1. Ti2Mo2Ru (space group I4/mmm): PBEsol elastic stiffness c33 397.8 GPa, elastic stiffness c44 91.72 GPa, Poisson's ratio (Voigt–Reuss–Hill average) 0.286, longitudinal wave speed cL in a polycrystal 6.520 km s⁻¹, transverse elastic wave velocity in the polycrystal 3.570 km s⁻¹, θD from elastic constants 482.4 K
2. V8Ge (space group I4/mmm): PBEsol elastic stiffness c33 274.6 GPa, elastic stiffness c44 54.56 GPa, Poisson's ratio (Voigt–Reuss–Hill average) 0.414